DFT results

When Pbca Hf0.5Zr0.5O2 with 6.25% Sc cation-site substitution, 1.56% compensating O-site vacancies and 3.12% uncompensated O-site vacancies (zero external stress, random alloy modelled by one Hf15Zr15Sc2O61 SQS) is calculated with r²SCAN+rVV10 (remark: not checked against measurements), the ΔE relative to the polar Pca2_1 phase is -13.9 meV per formula unit.
When Pbcn-phase HfO2 with Ti substituting 9.38% of the cations (zero external stress, random alloy modelled by one Hf29Ti3O64 SQS) is calculated with PBEsol (remark: not checked against measurements), the ΔE relative to the polar Pca2_1 phase is 34.1 meV per formula unit.
When Sn:HfO2, monoclinic P21/c, with Sn on 6.25% of cation sites and uncompensated V_O on 1.56% of O sites (zero external stress, random alloy modelled by one Hf30Sn2O63 SQS) is calculated with LDA (remark: not checked against measurements), the ΔE relative to the polar Pca2_1 phase is -36.8 meV per formula unit.
We ran HSE06 on r²SCAN+rVV10 geometries on antipolar orthorhombic (Pbca) HfO2 with La on 3.12% of the cation sites and F on 1.56% of the anion sites (stress-free, one quasi-random Hf31LaO63F cell) (remark: not checked against measurements) and found that its ΔE relative to the polar Pca2_1 phase is -12.4 meV per formula unit.
We ran r²SCAN+rVV10 on Al-doped monoclinic ZrO2 (P21/c) with 6.25% of cation sites doped, charge-compensating O vacancies on 1.56% of O sites and uncompensated O vacancies on a further 3.12% (zero external stress, random alloy modelled by one Zr30Al2O61 SQS) (remark: not checked against measurements) and found that its ΔE relative to the polar Pca2_1 phase is 5.5 meV per formula unit.
We ran LDA on tetragonal (P42/nmc) Hf0.5Zr0.5O2 with Al on 12.5% of the cation sites, Si on 6.25% of the cation sites and compensating vacancies on 3.12% of the O sites (stress-free, one quasi-random Hf13Zr13Al4Si2O62 cell) (remark: the same calculation in r2SCAN+rVV10 missed its lab check; the polar phase is strongly distorted; the tetragonal cell is distorted, and is tetragonal only on average) and found that its ΔE relative to the polar Pca2_1 phase is -98.3 meV per formula unit.
We ran LDA on tetragonal (P42/nmc) HfO2 with Nb on 6.25% of the cation sites and N on 3.12% of the anion sites (stress-free, one quasi-random Hf30Nb2O62N2 cell) (remark: the same calculation in r2SCAN+rVV10 missed its lab check) and found that its ΔE relative to the polar Pca2_1 phase is 62.1 meV per formula unit.
When scandium and niobium co-doped ZrO2, monoclinic P21/c polymorph, 3.12% and 3.12% of cation sites respectively (zero external stress, random alloy modelled by one Zr30ScNbO64 SQS) is calculated with LDA (remark: not checked against measurements), the ΔE relative to the polar Pca2_1 phase is -40.5 meV per formula unit.
We ran PBEsol on gallium and niobium co-doped ZrO2, monoclinic P21/c polymorph, 6.25% and 6.25% of cation sites respectively (zero external stress, random alloy modelled by one Zr28Ga2Nb2O64 SQS) (remark: not checked against measurements) and found that its ΔE relative to the polar Pca2_1 phase is -47.4 meV per formula unit.
When charge-compensated Fe-doped tetragonal HfO2 (P42/nmc) with Fe on 6.25% of cation sites and vacancies on 1.56% of O sites (zero external stress, random alloy modelled by one Hf30Fe2O63 SQS) is calculated with r²SCAN (remark: the same calculation in r2SCAN+rVV10 missed its lab check; the tetragonal cell is distorted, and is tetragonal only on average), the ΔE relative to the polar Pca2_1 phase is 31.4 meV per formula unit.
When charge-compensated Al-doped tetragonal ZrO2 (P42/nmc) with Al on 12.5% of cation sites and vacancies on 3.12% of O sites (zero external stress, random alloy modelled by one Zr28Al4O62 SQS) is calculated with r²SCAN (remark: the same calculation in r2SCAN+rVV10 missed its lab check; the polar phase is strongly distorted; the tetragonal cell is distorted, and is tetragonal only on average), the ΔE relative to the polar Pca2_1 phase is -31.8 meV per formula unit.
When monoclinic (P21/c) Hf0.5Zr0.5O2 with Co on 6.25% of the cation sites and compensating vacancies on 3.12% of the O sites (stress-free, one quasi-random Hf15Zr15Co2O62 cell) is calculated with PBEsol (remark: not checked against measurements), the ΔE relative to the polar Pca2_1 phase is -59.0 meV per formula unit.